Calculated properties

Compound & Case & Functional & Remark & Result \\
\hline
amorphous Ga-Zn-O with Ga:Zn = 2:1 & nearest metal to an H on metal at an O vacancy holding one H (charge +1) & r2SCAN meta-GGA & such values missed their lab check; a learned potential made the glass; some sites include a lasting rearrangement of the glass & gallium-71 quadrupolar coupling magnitude C_Q averaged across 6 sites where the atom is gallium 18.9 MHz; minimum absolute ⁷¹Ga quadrupolar coupling constant C_Q among 6 sites where that atom is Ga 14.2 MHz; upper end of the range of unsigned ⁷¹Ga quadrupole couplings C_Q at 6 such gallium sites 21.2 MHz; 1σ width of the distribution of ⁷¹Ga quadrupolar coupling magnitudes C_Q over 6 sites where that atom is gallium 2.8 MHz \\
amorphous In-Ga-O with In:Ga = 1:5 & nearest metal to an H on metal at an O vacancy holding two H (charge 0) & HSE06 on r2SCAN geometries & such values missed their lab check; a learned potential made the glass & gallium-71 quadrupolar coupling magnitude C_Q averaged across 4 sites where the atom is gallium 26.4 MHz; minimum absolute ⁷¹Ga quadrupolar coupling constant C_Q among 4 sites where that atom is Ga 14.0 MHz; upper end of the range of unsigned ⁷¹Ga quadrupole couplings C_Q at 4 such gallium sites 35.1 MHz; 1σ width of the distribution of ⁷¹Ga quadrupolar coupling magnitudes C_Q over 4 sites where that atom is gallium 8.9 MHz \\
non-crystalline In–Ga–Zn oxide with [In]:[Ga]:[Zn] = 1:3:6 & nearest metal to an H on metal at interstitial H (charge -1) & r2SCAN meta-GGA & such values missed their lab check; a learned potential made the glass; some sites include a lasting rearrangement of the glass; most sites probably have a lower form & upper end of the range of unsigned ⁷¹Ga quadrupole couplings C_Q at 7 such gallium sites 23.5 MHz; 1σ width of the distribution of ⁷¹Ga quadrupolar coupling magnitudes C_Q over 7 sites where that atom is gallium 3.7 MHz \\
low-density a-InGaZnO4 model with ρ = 4.75 g·cm⁻³ & metal atom (of those within 4 Å) whose 1s level changes most at an O vacancy (charge +2) & LAK on r2SCAN geometries & such values missed their lab check; a learned potential made the glass; some sites include a lasting rearrangement of the glass & upper end of the range of unsigned ⁷¹Ga quadrupole couplings C_Q at 8 such gallium sites 60.1 MHz; 1σ width of the distribution of ⁷¹Ga quadrupolar coupling magnitudes C_Q over 8 sites where that atom is gallium 19.8 MHz \\
non-crystalline In–Ga–Zn oxide with [In]:[Ga]:[Zn] = 2:3:1 & nearest metal to an H on metal at an O vacancy holding one H (charge -1; with two electrons trapped on metals) & LAK on r2SCAN geometries & such values missed their lab check; a learned potential made the glass; most sites may ionize in a larger cell; some sites include a lasting rearrangement of the glass; most sites are probably less stable than at charge +1 & gallium-71 quadrupolar coupling magnitude C_Q averaged across 6 sites where the atom is gallium 20.8 MHz; minimum absolute ⁷¹Ga quadrupolar coupling constant C_Q among 6 sites where that atom is Ga 14.3 MHz; upper end of the range of unsigned ⁷¹Ga quadrupole couplings C_Q at 6 such gallium sites 37.7 MHz; 1σ width of the distribution of ⁷¹Ga quadrupolar coupling magnitudes C_Q over 6 sites where that atom is gallium 9.0 MHz \\
amorphous In-Ga-Zn oxide (In:Ga:Zn = 1:3:2) & nearest metal to an H on metal at interstitial H (charge -1) & r2SCAN meta-GGA & such values missed their lab check; a learned potential made the glass; some sites include a lasting rearrangement of the glass; most sites probably have a lower form & gallium-71 quadrupolar coupling magnitude C_Q averaged across 6 sites where the atom is gallium 23.0 MHz; minimum absolute ⁷¹Ga quadrupolar coupling constant C_Q among 6 sites where that atom is Ga 15.2 MHz; upper end of the range of unsigned ⁷¹Ga quadrupole couplings C_Q at 6 such gallium sites 40.0 MHz; 1σ width of the distribution of ⁷¹Ga quadrupolar coupling magnitudes C_Q over 6 sites where that atom is gallium 9.1 MHz; size of the quadrupole coupling C_Q of ⁷¹Ga (mean over the 3 sites where it's bonded to 3 O and 1 H) 19.3 MHz; size of the quadrupole coupling C_Q of ⁷¹Ga (mean over the 3 sites where it's bonded to 4 O and 1 H) 26.8 MHz \\
non-crystalline In–Ga–Zn oxide with [In]:[Ga]:[Zn] = 1:2:1 & metal with a share of the trapped electrons at an O vacancy (charge 0) & LAK on r2SCAN geometries & such values missed their lab check; a learned potential made the glass; some sites include a lasting rearrangement of the glass & gallium-71 quadrupolar coupling magnitude C_Q averaged across 19 sites where the atom is gallium 18.9 MHz; minimum absolute ⁷¹Ga quadrupolar coupling constant C_Q among 19 sites where that atom is Ga 6.7 MHz; upper end of the range of unsigned ⁷¹Ga quadrupole couplings C_Q at 19 such gallium sites 28.6 MHz; 1σ width of the distribution of ⁷¹Ga quadrupolar coupling magnitudes C_Q over 19 sites where that atom is gallium 6.5 MHz \\
amorphous Ga-Zn-O with Ga:Zn = 1:1 & metal with a share of the trapped electrons at an O vacancy (charge 0) & LAK on r2SCAN geometries & such values missed their lab check; a learned potential made the glass & upper end of the range of unsigned ⁷¹Ga quadrupole couplings C_Q at 10 such gallium sites 39.0 MHz; 1σ width of the distribution of ⁷¹Ga quadrupolar coupling magnitudes C_Q over 10 sites where that atom is gallium 7.6 MHz \\
amorphous Ga-Zn-O with Ga:Zn = 5:1 & nearest metal to an H on metal at an O vacancy holding one H (charge -1; with two electrons trapped on metals) & LAK on r2SCAN geometries & such values missed their lab check; a learned potential made the glass; most sites are probably less stable than at charge +1 & gallium-71 quadrupolar coupling magnitude C_Q averaged across 4 sites where the atom is gallium 20.3 MHz; minimum absolute ⁷¹Ga quadrupolar coupling constant C_Q among 4 sites where that atom is Ga 13.6 MHz; upper end of the range of unsigned ⁷¹Ga quadrupole couplings C_Q at 4 such gallium sites 23.7 MHz; 1σ width of the distribution of ⁷¹Ga quadrupolar coupling magnitudes C_Q over 4 sites where that atom is gallium 4.7 MHz \\
amorphous In-Ga-O with In:Ga = 1:2 & metal with a share of the trapped electrons at an O vacancy (charge 0) & r2SCAN meta-GGA & such values missed their lab check; a learned potential made the glass & gallium-71 quadrupolar coupling magnitude C_Q averaged across 9 sites where the atom is gallium 18.5 MHz; minimum absolute ⁷¹Ga quadrupolar coupling constant C_Q among 9 sites where that atom is Ga 9.4 MHz; upper end of the range of unsigned ⁷¹Ga quadrupole couplings C_Q at 9 such gallium sites 26.8 MHz; 1σ width of the distribution of ⁷¹Ga quadrupolar coupling magnitudes C_Q over 9 sites where that atom is gallium 5.1 MHz \\
amorphous In-Ga-Zn oxide (In:Ga:Zn = 5:1:6) & metal with a share of the trapped electrons at an O vacancy (charge 0) & HSE06 on r2SCAN geometries & such values missed their lab check; a learned potential made the glass; some sites may ionize in a larger cell; some sites include a lasting rearrangement of the glass & gallium-71 quadrupolar coupling magnitude C_Q averaged across 6 sites where the atom is gallium 15.3 MHz; minimum absolute ⁷¹Ga quadrupolar coupling constant C_Q among 6 sites where that atom is Ga 10.4 MHz; upper end of the range of unsigned ⁷¹Ga quadrupole couplings C_Q at 6 such gallium sites 22.9 MHz; 1σ width of the distribution of ⁷¹Ga quadrupolar coupling magnitudes C_Q over 6 sites where that atom is gallium 4.4 MHz \\
amorphous In-Ga-O with In:Ga = 3:1 & metal with a share of the trapped electrons at an O vacancy (charge 0) & HSE06 on r2SCAN geometries & such values missed their lab check; a learned potential made the glass; some sites may ionize in a larger cell & gallium-71 quadrupolar coupling magnitude C_Q averaged across 9 sites where the atom is gallium 16.9 MHz; minimum absolute ⁷¹Ga quadrupolar coupling constant C_Q among 9 sites where that atom is Ga 10.6 MHz; upper end of the range of unsigned ⁷¹Ga quadrupole couplings C_Q at 9 such gallium sites 22.8 MHz; 1σ width of the distribution of ⁷¹Ga quadrupolar coupling magnitudes C_Q over 9 sites where that atom is gallium 4.4 MHz \\
non-crystalline In–Ga–Zn oxide with [In]:[Ga]:[Zn] = 4:2:3 & metal with a share of the trapped electrons at interstitial H (charge -1; with two electrons trapped on metals) & r2SCAN meta-GGA & such values missed their lab check; a learned potential made the glass; some sites include a lasting rearrangement of the glass; most sites are probably less stable than at charge +1 & gallium-71 quadrupolar coupling magnitude C_Q averaged across 4 sites where the atom is gallium 17.9 MHz; minimum absolute ⁷¹Ga quadrupolar coupling constant C_Q among 4 sites where that atom is Ga 7.2 MHz; upper end of the range of unsigned ⁷¹Ga quadrupole couplings C_Q at 4 such gallium sites 28.1 MHz; 1σ width of the distribution of ⁷¹Ga quadrupolar coupling magnitudes C_Q over 4 sites where that atom is gallium 8.6 MHz \\
amorphous In-Ga-O with In:Ga = 1:1 & metal with a share of the trapped electrons at interstitial H (charge -1; with two electrons trapped on metals) & HSE06 on r2SCAN geometries & such values missed their lab check; a learned potential made the glass; some sites may ionize in a larger cell; most sites include a lasting rearrangement of the glass; most sites are probably less stable than at charge +1 & gallium-71 quadrupolar coupling magnitude C_Q averaged across 6 sites where the atom is gallium 19.9 MHz; minimum absolute ⁷¹Ga quadrupolar coupling constant C_Q among 6 sites where that atom is Ga 11.5 MHz; upper end of the range of unsigned ⁷¹Ga quadrupole couplings C_Q at 6 such gallium sites 30.9 MHz; 1σ width of the distribution of ⁷¹Ga quadrupolar coupling magnitudes C_Q over 6 sites where that atom is gallium 7.5 MHz \\
a-Ga2O3 & metal atom (of those within 4 Å) whose 1s level changes most at interstitial H (charge +1) & HSE06 on r2SCAN geometries & such values missed their lab check; a learned potential made the glass; some sites include a lasting rearrangement of the glass & gallium-71 quadrupolar coupling magnitude C_Q averaged across 16 sites where the atom is gallium 17.3 MHz; minimum absolute ⁷¹Ga quadrupolar coupling constant C_Q among 16 sites where that atom is Ga 8.1 MHz; upper end of the range of unsigned ⁷¹Ga quadrupole couplings C_Q at 16 such gallium sites 25.0 MHz; 1σ width of the distribution of ⁷¹Ga quadrupolar coupling magnitudes C_Q over 16 sites where that atom is gallium 5.9 MHz; size of the quadrupole coupling C_Q of ⁷¹Ga (mean over the 5 sites where it's bonded to 4 O) 20.7 MHz; size of the quadrupole coupling C_Q of ⁷¹Ga (mean over the 10 sites where it's bonded to 5 O) 16.2 MHz \\
non-crystalline In–Ga–Zn oxide with [In]:[Ga]:[Zn] = 2:2:1 & metal with a share of the trapped electrons at interstitial H (charge -1; with two electrons trapped on metals) & LAK on r2SCAN geometries & such values missed their lab check; a learned potential made the glass; some sites may ionize in a larger cell; some sites aren't minima in HSE06; some sites include a lasting rearrangement of the glass; most sites are probably less stable than at charge +1 & upper end of the range of unsigned ⁷¹Ga quadrupole couplings C_Q at 10 such gallium sites 35.3 MHz; 1σ width of the distribution of ⁷¹Ga quadrupolar coupling magnitudes C_Q over 10 sites where that atom is gallium 6.2 MHz \\
amorphous Ga-Zn-O with Ga:Zn = 1:5 & metal with a share of the trapped electrons at an O vacancy (charge 0) & r2SCAN meta-GGA & such values missed their lab check; a learned potential made the glass & gallium-71 quadrupolar coupling magnitude C_Q averaged across 4 sites where the atom is gallium 14.4 MHz; minimum absolute ⁷¹Ga quadrupolar coupling constant C_Q among 4 sites where that atom is Ga 9.1 MHz; upper end of the range of unsigned ⁷¹Ga quadrupole couplings C_Q at 4 such gallium sites 17.5 MHz; 1σ width of the distribution of ⁷¹Ga quadrupolar coupling magnitudes C_Q over 4 sites where that atom is gallium 3.7 MHz \\
non-crystalline In–Ga–Zn oxide with [In]:[Ga]:[Zn] = 2:1:2 & metal with a share of the trapped electrons at an O vacancy holding one H (charge -1; with two electrons trapped on metals) & LAK on r2SCAN geometries & such values missed their lab check; a learned potential made the glass; most sites may ionize in a larger cell; some sites aren't minima in HSE06; some sites include a lasting rearrangement of the glass; most sites are probably less stable than at charge +1 & gallium-71 quadrupolar coupling magnitude C_Q averaged across 5 sites where the atom is gallium 24.4 MHz; minimum absolute ⁷¹Ga quadrupolar coupling constant C_Q among 5 sites where that atom is Ga 16.8 MHz; upper end of the range of unsigned ⁷¹Ga quadrupole couplings C_Q at 5 such gallium sites 29.7 MHz; 1σ width of the distribution of ⁷¹Ga quadrupolar coupling magnitudes C_Q over 5 sites where that atom is gallium 5.5 MHz \\
amorphous Ga-Zn oxide (Ga:Zn = 1:2) & nearest metal to an H on metal at an O vacancy holding one H (charge +1) & r2SCAN meta-GGA & such values missed their lab check; a learned potential made the glass; some sites include a lasting rearrangement of the glass & gallium-71 quadrupolar coupling magnitude C_Q averaged across 4 sites where the atom is gallium 22.1 MHz; minimum absolute ⁷¹Ga quadrupolar coupling constant C_Q among 4 sites where that atom is Ga 8.6 MHz; upper end of the range of unsigned ⁷¹Ga quadrupole couplings C_Q at 4 such gallium sites 35.1 MHz; 1σ width of the distribution of ⁷¹Ga quadrupolar coupling magnitudes C_Q over 4 sites where that atom is gallium 12.0 MHz \\
non-crystalline In–Ga–Zn oxide with [In]:[Ga]:[Zn] = 3:1:2 & metal atom (of those within 4 Å) whose 1s level changes most at interstitial H (charge +1) & r2SCAN meta-GGA & such values missed their lab check; a learned potential made the glass; some sites aren't minima in HSE06; some sites include a lasting rearrangement of the glass & gallium-71 quadrupolar coupling magnitude C_Q averaged across 6 sites where the atom is gallium 16.6 MHz; minimum absolute ⁷¹Ga quadrupolar coupling constant C_Q among 6 sites where that atom is Ga 8.3 MHz; upper end of the range of unsigned ⁷¹Ga quadrupole couplings C_Q at 6 such gallium sites 26.6 MHz; 1σ width of the distribution of ⁷¹Ga quadrupolar coupling magnitudes C_Q over 6 sites where that atom is gallium 7.3 MHz \\
amorphous In-Ga-Zn oxide (In:Ga:Zn = 1:4:1) & nearest metal to an H on metal at an O vacancy holding one H (charge +1) & LAK on r2SCAN geometries & such values missed their lab check; a learned potential made the glass & gallium-71 quadrupolar coupling magnitude C_Q averaged across 5 sites where the atom is gallium 22.6 MHz; minimum absolute ⁷¹Ga quadrupolar coupling constant C_Q among 5 sites where that atom is Ga 19.6 MHz; upper end of the range of unsigned ⁷¹Ga quadrupole couplings C_Q at 5 such gallium sites 25.8 MHz; 1σ width of the distribution of ⁷¹Ga quadrupolar coupling magnitudes C_Q over 5 sites where that atom is gallium 2.9 MHz \\
non-crystalline In–Ga–Zn oxide with [In]:[Ga]:[Zn] = 1:1:2 & metal atom (of those within 4 Å) whose 1s level changes most at an O vacancy (charge +2) & r2SCAN meta-GGA & such values missed their lab check; a learned potential made the glass; some sites aren't minima in HSE06; most sites include a lasting rearrangement of the glass & gallium-71 quadrupolar coupling magnitude C_Q averaged across 4 sites where the atom is gallium 37.6 MHz; minimum absolute ⁷¹Ga quadrupolar coupling constant C_Q among 4 sites where that atom is Ga 24.8 MHz; upper end of the range of unsigned ⁷¹Ga quadrupole couplings C_Q at 4 such gallium sites 61.9 MHz; 1σ width of the distribution of ⁷¹Ga quadrupolar coupling magnitudes C_Q over 4 sites where that atom is gallium 17.0 MHz \\
non-crystalline In–Ga–Zn oxide with [In]:[Ga]:[Zn] = 3:1:1 & metal with a share of the trapped electrons at an O vacancy (charge 0) & LAK on r2SCAN geometries & such values missed their lab check; a learned potential made the glass; some sites may ionize in a larger cell & gallium-71 quadrupolar coupling magnitude C_Q averaged across 6 sites where the atom is gallium 18.1 MHz; minimum absolute ⁷¹Ga quadrupolar coupling constant C_Q among 6 sites where that atom is Ga 12.7 MHz; upper end of the range of unsigned ⁷¹Ga quadrupole couplings C_Q at 6 such gallium sites 27.6 MHz; 1σ width of the distribution of ⁷¹Ga quadrupolar coupling magnitudes C_Q over 6 sites where that atom is gallium 5.3 MHz \\
non-crystalline In–Ga–Zn oxide with [In]:[Ga]:[Zn] = 2:1:1 & metal with a share of the trapped electrons at interstitial H (charge -1; with two electrons trapped on metals) & r2SCAN meta-GGA & such values missed their lab check; a learned potential made the glass; some sites may ionize in a larger cell; some sites aren't minima in HSE06; most sites include a lasting rearrangement of the glass; most sites are probably less stable than at charge +1 & gallium-71 quadrupolar coupling magnitude C_Q averaged across 5 sites where the atom is gallium 20.0 MHz; minimum absolute ⁷¹Ga quadrupolar coupling constant C_Q among 5 sites where that atom is Ga 14.3 MHz; upper end of the range of unsigned ⁷¹Ga quadrupole couplings C_Q at 5 such gallium sites 34.7 MHz; 1σ width of the distribution of ⁷¹Ga quadrupolar coupling magnitudes C_Q over 5 sites where that atom is gallium 8.4 MHz \\